Calculated properties

## hydroxyl-terminated hexagonal La2O3(0001) with a surface OH density of 10.0 nm⁻², Cl atom (bonded to Mo, and to La of the surface; accepting 2 H bonds from O) of intact adsorbed MoO2Cl2, surface coverage 0.83 nm⁻²
r2SCAN on r2SCAN+rVV10 geometries results
remark: one of several forms of this termination; the surface is metastable, as it has a lower form; partly dissociated, with a bond stretched by over 18%; a bond of the surface opens; a little less sure, as it converged slowly
Bader charge of Cl (with the core hole, counting its charge): 0.01 e
adsorbate's gain of Bader electrons with the core hole (which overstates the charge transfer): 0.19

## cubic O3Y2 (Ia-3), O interstitial (O(i)), μ_tot(q = 0) = 0 μB, μ_tot(q = -1) = 1 μB, q = 0 in a metastable atomic configuration
DD-r2SCAN results
remark: a lower electronic state was found; one charge is never the lowest (negative U); one vibration describes it poorly; such values missed their lab check
Huang Rhys factor (charge 0, from the geometry of charge -1): 69
effective phonon energy (charge 0, along the 0/-1 configuration coordinate): 45 meV
effective phonon energy (charge -1, along the 0/-1 configuration coordinate): 33 meV

## tetragonal F2Mg, Rh incorporated on the Mg sublattice (Rh(Mg)), chemical potentials referenced to the elemental phases
rev-vdW-DF2 with HSE06 band edges results
remark: not checked against measurements
formation energy with Fermi level in mid gap: 8.11 eV
most stable charge with Fermi level in mid gap: 1 e

## hydroxylated (101) face of α-cristobalite SiO2 with 4.9 OH nm⁻² present as single silanols, band of the bend of OH bonded to Si (mixed with the Si-O stretch of OH bonded to Si; motion of the slab's own bonds; 2 modes per cell) at the reacting site before the step O-H* + HfCp(NMe2)3 → O-Hf(C5H5)(NMe2)2* + HNMe2, simulation cell of 1.6 nm²
rev-vdW-DF2 results
remark: not checked against measurements
infrared intensity (per cell, field normal to the surface): 15 km/mol

## isolated Ag adatom at the B-type step (triangular microfacet) on Ir(111)
transition-state theory on r2SCAN+rVV10 results
remark: this method missed its lab check on barriers; the program warned about an electronic state
rate per path of descending the step by a hop (25 °C): 930000 s⁻¹
rate per path of descending the step by a hop (100 °C): 1.6e+07 s⁻¹
rate per path of descending the step by a hop (250 °C): 4.2e+08 s⁻¹
rate per path of descending the step by a hop (400 °C): 2.6e+09 s⁻¹

## HCOOH* → HCOO* + H* on acac-precovered Rh(211) (1.7 acac/nm²), 1.78 nm² cell, acac: acetylacetonate
r2SCAN+rVV10//rev-vdW-DF2 results
remark: the same calculation in rev-vdW-DF2 missed its lab check on clean surfaces' barriers; the slab's lower magnetic state isn't used
activation barrier from the adsorbed reactant: 0.31 eV
reverse activation barrier from the separately adsorbed products: 1.32 eV

## O-vacancy defect close to the Al2O3 (amorphous)/SnO(001) heterointerface, 2.7 Å into the amorphous Al2O3 from interface 1, total charge +1, reaction: H in the O vacancy → the vacancy + H on a nearby anion
r2SCAN+rVV10 + harmonic transition-state theory results
remark: one path at one site in one model; only H's modes are counted; no tunnelling; not checked against measurements
kinetic isotope effect on the forward rate, hydrogen over deuterium (at 125 °C): 1.7
kinetic isotope effect on the forward rate, hydrogen over deuterium (at 400 °C): 1.5

## a-Ga2O3, O atom (bonded to 2 Ga; 2.64 Å from the defect) at an O vacancy with one H 2.6 Å away (charge -1; as H on metal; the missing O was bonded to 4 Ga; the metals nearest to the vacant site are Ga at 1.5 Å, Ga at 1.8 Å, Ga at 2.3 Å, Ga at 2.3 Å and Ga at 3.3 Å)
LAK on r2SCAN geometries results
remark: such values missed their lab check; a learned potential made the glass; metals trap two of the electrons
quadrupole coupling C_Q of ¹⁷O: -5.89 MHz

## In-Ga-O in the amorphous phase (In:Ga at. ratio 1:5), In atom (bonded to 5 O at 2.08 to 2.27 Å), defect-free, melt-quenched sample 6
DFT (r2SCAN) results
remark: such values missed their lab check, which had only other elements; a learned potential made the glass
quadrupole coupling C_Q of ¹¹⁵In: -110 MHz
field-gradient asymmetry η: 0.86

## pristine (010) facet of Pnma NiSi (smallest lattice constant b), surface Si atom (bonded to 4 Ni and Si, and to O of the adsorbate; level with the adsorbate-free surface's top heavy atom) beside intact adsorbed Si(OEt)4, surface coverage 0.44 nm⁻²
RPBE ΔSCF on r2SCAN+rVV10 geometries results
remark: its lab check passed, but had no case like this; the thin slab distorts; the surface is metastable, as it has a lower form
core-level Si 2p3/2 binding energy (from the Fermi level, calibrated to one measured line): 100.15 eV
core-level Si 2p3/2 binding-energy shift (relative to the substrate's own line): 0.47 eV

## HfO2 (Pca21), Ta on Hf's site next to interstitial H, charge -3, spin 1/2, about C1 symmetry, nucleus: O with 3 Hf at 2.10 to 2.24 Å and 1 Ta at 2.33 Å, 2.33 Å from the atom with the most spin
hybrid DFT (HSE06) results
remark: the electron may be partly the host's own
isotropic ¹⁷O hyperfine coupling a: -9.49 MHz
axial ¹⁷O hyperfine coupling b (A∥ = a + 2b): -3.25 MHz
net spin on the atom (in its Voronoi cell): 0.038 electrons
net s spin on the atom (in its PAW sphere): 0.001 electrons
net p spin on the atom (in its PAW sphere): 0.009 electrons

## the aqueous cleavage of the Si-Si bond of SiF2-Si on an edge of a ten-atom cage cut from silicon and capped with H, as on a (100) face (a cluster model of silicon) by acid hydrolysis with H3O⁺, 3 further explicit waters, etchant at 1 mol/L, associative path
ωB97M-V/SMD//B3LYP-D4 results
remark: this method missed its lab check; probably too high, as the hydronium must stay beside the bond
electronic energy of the reactant complex relative to the separated reactants: -24.3 kJ/mol
electronic energy of the first intermediate relative to the separated reactants (adduct): -0.5 kJ/mol
electronic energy of the second transition state relative to the separated reactants (H transfer): 5.4 kJ/mol
electronic energy of the second intermediate relative to the separated reactants (adduct): 4.6 kJ/mol
electronic energy of the third intermediate relative to the separated reactants (with the bond broken and a new group on the center): 49.3 kJ/mol
electronic energy of the fourth transition state relative to the separated reactants (H transfer): 52.3 kJ/mol

## pristine Ta(110), band of the symmetric Ta-C stretch of CH bonded to two C and two Ta (mixed with the skeletal bend at CH bonded to two C and two Ta; the higher in wavenumber of 2 such; one mode per cell) at the reacting site after the step RuCp2 → Ru(C5H5)* + C5H5*, simulation cell of 1.2 nm²
rev-vdW-DF2 results
remark: not checked against measurements; the product may have lower forms
infrared intensity (per cell, field normal to the surface): 0.2 km/mol

## In-Zn-O in the amorphous phase (In:Zn at. ratio 1:5), In atom (bonded to 6 O; 3.59 Å from the defect) at an O vacancy (charge +2; the missing O was bonded to 4 Zn; nearest metals Zn at 2.2 Å, Zn at 2.2 Å, Zn at 2.3 Å, Zn at 2.6 Å and In at 2.9 Å)
LAK on r2SCAN geometries results
remark: such values missed their lab check, which had only other elements; a learned potential made the glass
quadrupole coupling C_Q of ¹¹⁵In: -111 MHz

## W(NH2)3Cl3 + NH3 → W(NH2)4Cl2 + HCl (gas-phase protonolysis)
ωB97M-V//ωB97X-D3(BJ) results
remark: this method missed its lab check on transition metals' reaction enthalpies
reaction enthalpy at 298 K: 48.2 kJ/mol
Gibbs energy of reaction at 100 °C and 1 bar: 46.6 kJ/mol
Gibbs energy of reaction at 200 °C and 1 bar: 45.8 kJ/mol
Gibbs energy of reaction at 300 °C and 1 bar: 44.8 kJ/mol
Gibbs energy of reaction at 400 °C and 1 bar: 43.6 kJ/mol

## interstitial H near the SiO2/GaN(1-100) interface, depth of 0.1 Å in amorphous SiO2 from interface 1, 1 N neighbor(s) in charge state +1, 1 N neighbor(s) in charge state -1
hybrid DFT (HSE06) results
remark: one site in one model; the H stays a proton, with its electrons on the stack's own atoms; this method missed its lab check
transition level above valence band of GaN (0/-1): 2.95 eV
transition level below conduction band of GaN (0/-1): 0.26 eV
transition level above valence band of amorphous SiO2 (0/-1): 3.85 eV
transition level below conduction band of amorphous SiO2 (0/-1): 3.63 eV